DFT results

compound & system & theory & remark & result \\
\hline
RuCp2 adsorbed on Si(100)-(2×1), with one Cl on each dimer atom & coverage 0.85 per nm², intact & CCSD(T)-corrected RPA+rSE//r²SCAN+rVV10 & not checked against measurements & E$_{ads}$ (negative for stable adsorption) -0.57 eV \\
SiH$_4$ on the (101) surface of α-cristobalite SiO$_2$ carrying 4.9 Si–H groups per nm² & intact molecule, surface coverage 0.61 nm^-2 & HSE06-D3//r²SCAN+rVV10 & not checked against measurements & E$_{ads}$ (negative for stable adsorption) -0.24 eV \\
BuOH adsorbed on bare Mo(110) & intact molecule, surface coverage 0.89 nm^-2 & rev-vdW-DF2 & the same calculation in r2SCAN+rVV10 missed its lab check & E$_{ads}$ (negative for stable adsorption) -1.10 eV \\
SiH$_3$N(C(CH$_3$)(NCH$_3$))(CH$_3$) adsorbed on Co/Si-terminated CoSi(100) & - & rev-vdW-DF2 & this method missed its lab check; some starts fell apart, so it may be short-lived & adsorption energy (negative values indicate binding) -2.73 eV; E$_f$ (vs. CH$_4$(g), NH$_3$(g), SiH$_4$(g), H$_2$(g)) 1.54 eV \\
atomic H adsorbed on bare monoclinic ZrO$_2$($\bar{1}$11) & areal density of adsorbates: 0.75 nm⁻² & HSE06-D3//r²SCAN+rVV10 & not checked against measurements; the program warned about an electronic state; a self-trapped state could be lower; the gap nearly closes, so it's sensitive to the cell and method & E$_{ads}$ (negative for stable adsorption) -1.10 eV; energy of adsorption from half an isolated H$_2$ molecule 1.16 eV \\
Ti(C5Me5)(OMe)3 adsorbed on hydroxylated α-Al2O3(0001), with 15.3 bridging OH per nm² & intact molecule, surface coverage 0.73 nm^-2 & r²SCAN+rVV10 & not checked against measurements & E$_{ads}$ (negative for stable adsorption) -1.12 eV \\
tBuOH adsorbed on bare Ru(0001) & intact molecule, surface coverage 0.99 nm^-2 & rev-vdW-DF2 & the same calculation in r2SCAN+rVV10 missed its lab check & E$_{ads}$ (negative for stable adsorption) -0.89 eV \\
SiH3(NMe2) adsorbed on chlorinated monoclinic HfO2(-111), with 2.3 terminal Cl and 6.9 bridging Cl per nm² & coverage 0.76 per nm², intact & rev-vdW-DF2//r²SCAN+rVV10 & not checked against measurements & E$_{ads}$ (negative for stable adsorption) -0.40 eV \\
SiH3(NEt2) adsorbed on bare cubic TaN(100), distorted & intact molecule, surface coverage 0.65 nm^-2 & rev-vdW-DF2 & the same calculation in r2SCAN+rVV10 missed its lab check; the thin slab distorts; the surface is metastable, as it has a lower form; at best metastable, as a reacted form is lower in r2SCAN+rVV10 & E$_{ads}$ (negative for stable adsorption) -2.03 eV \\
AlI$_3$ adsorbed on NiAl(110) exposing both Al and Ni atoms & - & r²SCAN+rVV10//rev-vdW-DF2 & the same calculation in rev-vdW-DF2 missed its lab check & adsorption energy (negative values indicate binding) -2.22 eV; E$_f$ [reference phases: Al(s), HI(g), H$_2$(g)] -5.06 eV \\
HfCp(NMe2)3 adsorbed on bare Ge(100), with buckled dimers (p(2×2)) & coverage 0.78 per nm², intact & ωB97M-V//r²SCAN+rVV10 & the same calculation in r2SCAN+rVV10 missed its lab check; partly dissociated, with a bond stretched by over 18% & E$_{ads}$ (negative for stable adsorption) -2.24 eV \\
AlCl3 on clean 4H-SiC(11-20) & associative (non-dissociative) adsorption at 0.93 nm⁻² & ωB97M-V//r²SCAN+rVV10 & the same calculation in r2SCAN+rVV10 missed its lab check; counts from the monomer, though the vapour can be largely dimers & E$_{ads}$ (negative for stable adsorption) -3.72 eV \\